First-principles data

RPBE//r2SCAN+rVV10 run on hydroxylated monoclinic ZrO2(-111), with 4.5 bridging OH per nm², reaction O-H* + WF6 → O-WF5* + HF (first ligand exchange), 1.33 nm² cell (remark: not checked against measurements; other bonds change too) finished: ΔE from infinitely separated reactants to infinitely separated products = -0.86 eV, E(adsorbed products before desorption) − E(separated reactants) = -1.09 eV, ΔE for desorption of the volatile product = 0.23 eV
RPBE//r2SCAN+rVV10 run on clean (111) surface of copper, reaction HfCp(NMe2)3 → Hf(NMe2)3* + C5H5* (HfCp(NMe2)3 = (cyclopentadienyl)tris(dimethylamido)hafnium), simulation cell cross-section 0.88 nm² (remark: not checked against measurements) finished: reaction energy to the adsorbed products relative to the separated reactants (annealed surface) = 1.46 eV
rev-vdW-DF2 run on the reaction Ru(C6H6)* → Ru(cyclo[CCHCHCHCHCH])* + H* on Ru(10-11) (remark: this method puts whole depositions too far uphill) finished: reaction energy for separately adsorbed reactants and products = -0.31 eV
RPBE//r2SCAN+rVV10 run on (100) ScF3 at the fivefold site, ligand transfer F* + Si(CH3)4 → CH3* + SiF(CH3)3, which hands CH3 to a top Sc atom (originally bonded to 5 F), 1.62 nm^2 surface supercell (remark: not checked against measurements; the product has a lower form) finished: ΔEr from isolated reactants to desorbed products = 1.67 eV, desorption energy of the gaseous reaction product = 0.43 eV
r2SCAN+rVV10 run on clean (110) surface of molybdenum, reaction MoO2Cl2 → MoO2Cl* + Cl* at a full inhibitor layer of (diethylamino)trimethylsilane (bound by SiMe3(NEt2) → C4H10N* + SiC3H9*; 1.3 per nm²), simulation cell cross-section 1.54 nm² (remark: not checked against measurements; the inhibitors move aside, over an unknown barrier) finished: reaction energy before product desorption, relative to the separated reactants = -4.41 eV
r2SCAN+rVV10//rev-vdW-DF2 run on SiF2N(CH3)2* → N(CH3)2* + SiF2* reaction on silicon-terminated PtSi(011) (axes b < a < c) (remark: not checked against measurements) finished: reaction energy for separately adsorbed reactants and products = 0.31 eV
r2SCAN+rVV10//rev-vdW-DF2 run on SiFI2* → SiFI* + I* on Ru/Si-terminated RuSi(110) with the CsCl structure (remark: not checked against measurements) finished: reaction energy for separately adsorbed reactants and products = 0.09 eV
optB88-vdW//rev-vdW-DF2 run on splitting of RhH(CO)* into co-products RhH* and CO* on the (111) face of rhodium (remark: this method puts whole depositions too far uphill) finished: reaction energy for separately adsorbed reactants and products = 0.10 eV
r2SCAN+rVV10//rev-vdW-DF2 run on the reaction cyclo[CH(SiI2)CHCHCHCH]* → cyclo[CH(SiI)CHCHCHCH]* + I* on Si-terminated C54-TiSi2(111) (remark: not checked against measurements) finished: reaction energy for separately adsorbed reactants and products = -0.15 eV
r2SCAN+rVV10//rev-vdW-DF2 run on the reaction CoHCl* → CoCl* + H* on Co(0001) (remark: this method puts whole depositions too far uphill) finished: reaction energy for separately adsorbed reactants and products = -0.27 eV
optB88-vdW//rev-vdW-DF2 run on formation of MoOCl3* and N* from MoONCl3* on the Mo/N-terminated β-Mo2N(001) slab (remark: this method puts whole depositions too far uphill) finished: reaction energy for separately adsorbed reactants and products = -1.35 eV
rev-vdW-DF2//r2SCAN+rVV10 run on TiN(111), with a full layer of O in the places of the next N, and H on one O in three, reaction O-H* + Hf(NMe2)4 → O-Hf(NMe2)3* + HNMe2 (first ligand exchange), periodic surface cell, 0.93 nm² (remark: not checked against measurements) finished: E(separated products, best site found) − E(separated reactants) = -1.64 eV
RPBE//r2SCAN+rVV10 run on non-crystalline SiO2 with 4.1 surface OH per nm², reaction O-H* + (O)2Hf(C5H5)(NMe2)* → (O)3Hf(C5H5)* + HNMe2 (later ligand exchange; following O-H* + HfCp(NMe2)3 → O-Hf(C5H5)(NMe2)2* + HNMe2 and then O-H* + O-Hf(C5H5)(NMe2)2* → (O)2Hf(C5H5)(NMe2)* + HNMe2; the grafted Hf is bonded to two O of the surface), periodic surface cell, 1.45 nm² (remark: not checked against measurements; may be largely strain; one patch of a glass that a learned potential made) finished: energy of reaction to the separated products = -0.18 eV, reaction energy, final state = products on the surface before desorption = -0.38 eV, energy cost of desorbing the gaseous product from the surface = 0.20 eV
optB88-vdW//r2SCAN+rVV10 run on clean (110) surface of tungsten, reaction Ru(tmm)(CO)3 → C7H5O3Ru* + H* (by C-H scission; Ru(tmm)(CO)3 = tricarbonyl(trimethylenemethane)ruthenium) at a full inhibitor layer of acetylacetone (enol) (bound by Hacac → C5H7O2* + ½ H2; 2.7 per nm²), simulation cell cross-section 1.48 nm² (remark: not checked against measurements) finished: reaction energy before product desorption, relative to the separated reactants = 1.58 eV
r2SCAN+rVV10//rev-vdW-DF2 run on C2H4* → 2 CH2* on Si-terminated NbSi2(10-12) (remark: not checked against measurements) finished: reaction energy for separately adsorbed reactants and products = -0.40 eV
RPBE//r2SCAN+rVV10 run on β-Si3N4(0001) terminated with 6.0 NH2/nm² and 6.0 NH/nm², etch step (*N)2SiF2 + CH2F2(g) → (*N)SiF3 + *N(CH2F) (CH2F2 breaking the Si-N back bond; once the site has reacted with 1 HF; the site also has a dative bond to *NH2), 1.50 nm^2 surface supercell (remark: not checked against measurements; other bonds change too) finished: reaction energy from the separated reactants to the product, at the best site found = 1.04 eV
optB88-vdW//rev-vdW-DF2 run on reaction CH2* + O* → CH* + OH* on the Ir(111) surface (remark: not checked against measurements) finished: reaction energy for separately adsorbed reactants and products = -0.42 eV
optB88-vdW//r2SCAN+rVV10 run on Cl-passivated Si(100)-2×1 with each dimer atom bonded to one Cl, reaction Cl* + AsH3 → AsH2* + HCl, simulation cell cross-section 1.18 nm² (remark: not checked against measurements) finished: overall energy change of reaction from isolated reactants to isolated products = 0.30 eV
RPBE//rev-vdW-DF2 run on the reaction CH3N(CH)CH* → CH3NCH* + CH* on Al/Rh-terminated RhAl(110) (remark: not checked against measurements) finished: reaction energy for separately adsorbed reactants and products = 0.03 eV
r2SCAN+rVV10 run on Pt(111) with 0.9×10¹⁴ Cl/cm² on its terrace, etch step *PtCl3 + *Cl → PtCl4(g) (the Pt is an adatom, and takes Cl from the terrace), 1.07 nm^2 surface supercell (remark: not checked against measurements; its electronic state is in doubt; the open-shell product is less sure) finished: E_rxn to the isolated products = 4.96 eV, desorption energy of the gaseous reaction product = 4.88 eV, ΔE_des of the volatile product from its most stable adsorbed configuration located = 4.95 eV
HSE06-D3(BJ)//r2SCAN+rVV10 run on amorphous Si2N2O with surface concentrations [NH2] = 1.7 nm⁻², [OH] = 3.4 nm⁻² and [NH] = 3.4 nm⁻², etch step (*O)SiF3 + HF(g) → *OH + SiF4(g) (HF breaking the last Si-O back bond; once the site has reacted with 2 HF; the site also has a dative bond to *NH2), at the Si that starts bonded to F at 1.64, F at 1.64, F at 1.67, N at 1.75 and O at 1.77 Å, whose 1.77 Å bond breaks, 1.18 nm² cell (remark: not checked against measurements; its edge-sharing tetrahedra may be unusually reactive; one patch of a glass that a learned potential made; one site of one small amorphous model; other bonds change too; the reference surface relaxed to a lower form; the surface is metastable, as it has a lower form) finished: relative energy of the separated products (separated reactants = 0) = -0.21 eV, ΔE_rxn from isolated reactants to adsorbed products (before desorption) = -0.51 eV, energy required to desorb the volatile reaction product = 0.30 eV
r2SCAN+rVV10 run on native cobalt oxide, modelled as wurtzite CoO(0001) with 5.7 bridging OH/nm², reaction HfCl4 → HfCl3* + Cl* at a full inhibitor layer of acetic acid (bound by AcOH + OH* → C2H3O2* + H2O; 5.7 per nm²), less one molecule per cell,, simulation cell cross-section 1.40 nm² (remark: not checked against measurements; other bonds change too) finished: reaction energy before product desorption, relative to the separated reactants = -1.88 eV
r2SCAN+rVV10//rev-vdW-DF2 run on the reaction Al(CH3)2ClI* → Al(CH3)ClI* + CH3* on Al-terminated θ-CuAl2(001) (remark: this method puts whole depositions too far uphill) finished: reaction energy for separately adsorbed reactants and products = -0.17 eV
optB88-vdW//rev-vdW-DF2 run on the reaction AlH2(CH3O)* → AlH2* + CH3O* on Al-terminated Al3Ta(110) (remark: this method puts whole depositions too far uphill) finished: reaction energy for separately adsorbed reactants and products = 0.68 eV